| Formula | Symmetry | Functional | Result | measured |
|---|---|---|---|---|
| Ba2SnCl6 | P-62m | r2SCAN+rVV10 | density 4.16 g/cm³; cohesive energy 4.16 eV/atom | - |
| SrCoGe | P4/nmm | r2SCAN+rVV10 | density 5.06 g/cm³; energy above competing phases 136 meV/atom; cohesive energy 4.02 eV/atom; states at Fermi level 0.55 per eV per atom | - |
| Na2SnO3 | C2/m | r2SCAN | density 4.90 g/cm³; energy above competing phases -107 meV/atom; cohesive energy 4.25 eV/atom | - |
| LiPbBi2 | P4/mmm | r2SCAN | density 9.13 g/cm³; cohesive energy 2.37 eV/atom; states at Fermi level 0.411 per eV per atom | - |
| Cs2GeTeS2 | C2/m | r2SCAN+rVV10 | density 3.99 g/cm³; energy above competing phases 10 meV/atom; cohesive energy 3.42 eV/atom | - |
| K3AgGe4 | Pmmn | r2SCAN | density 3.50 g/cm³; energy above competing phases -22 meV/atom; cohesive energy 2.86 eV/atom | - |
| K2AgSbBr6 | Fm-3m | r2SCAN+rVV10 | density 3.88 g/cm³; energy above competing phases 57 meV/atom; cohesive energy 2.78 eV/atom | - |
| NaCa3SiSb | Pmc21 | r2SCAN | density 2.85 g/cm³; energy above competing phases 63 meV/atom; cohesive energy 3.14 eV/atom | - |
| LiLuPdSn | F-43m | r2SCAN+rVV10 | density 9.43 g/cm³; energy above competing phases -56 meV/atom; cohesive energy 4.37 eV/atom | - |
| Nb2CP MAX phase | - | r2SCAN | density 6.96 g/cm³; energy above competing phases 11 meV/atom; cohesive energy 6.85 eV/atom; states at Fermi level 0.33 per eV per atom | density = 7.09 g/cm³ (theoretical density from lattice parameters) |
| Be2B2C | R-3m | r2SCAN | density 2.60 g/cm³; energy above competing phases 487 meV/atom; cohesive energy 5.25 eV/atom; states at Fermi level 0.09 per eV per atom | - |
| SrCaN | R3m | r2SCAN+rVV10 | density 2.98 g/cm³; energy above competing phases 19 meV/atom; cohesive energy 3.79 eV/atom; states at Fermi level 0.28 per eV per atom | - |